DFT results

Calculations on Mg4ZnSe5 in R3m with r2SCAN+rVV10 yield a bulk modulus of 53 GPa.
With r2SCAN+D4, from the optical spectrum, we obtain for Y2Hg9Ge4F24 in P-1 a plasma energy of the free electrons of 4.30 eV.
Calculations on the (100) surface of CuAu2TaTe4 in P-42m with r2SCAN (remark: may be polar) yield a surface energy of 0.4 J/m2.
With r2SCAN+rVV10, we obtain for KNb3O8 (potassium triniobate) in Cmcm a shear modulus of 28 GPa and a Young's modulus of 74 GPa.